| crystal | symmetry | system | functional | remark | result |
|---|---|---|---|---|---|
| β-Ga₂O₃ | #12 | (Ge_Ga + Fe_Ga) complex, lowest-energy configuration for each charge state | r2SCAN | the supercell may bias an open shell's anisotropy; not checked against measurements | minimum eigenvalue of the elastic dipole tensor P(q = +1), electron chemical potential at the VBM (positive for a defect that expands the host) 0.2 eV; intermediate principal component of the defect elastic dipole in charge state +1, Fermi energy at the valence-band maximum, positive for a defect that expands the host 1.1 eV; most positive principal value of the elastic dipole tensor for charge state +1, Fermi level pinned at the VBM (positive for an expansive defect) 1.8 eV |
| α-quartz GeO2 | P3121 | Ti on Ge's site, in its lowest form at each charge | HSE06 | not checked against measurements | minimum principal component of the elastic dipole tensor for q = 0 (positive = expansive) 1.4 eV; median of the three elastic dipole tensor eigenvalues for the defect with charge 0 (positive when the crystal tends to expand) 2.4 eV; maximum eigenvalue of the elastic dipole tensor Pij for q = 0 (positive = expansive) 4.1 eV |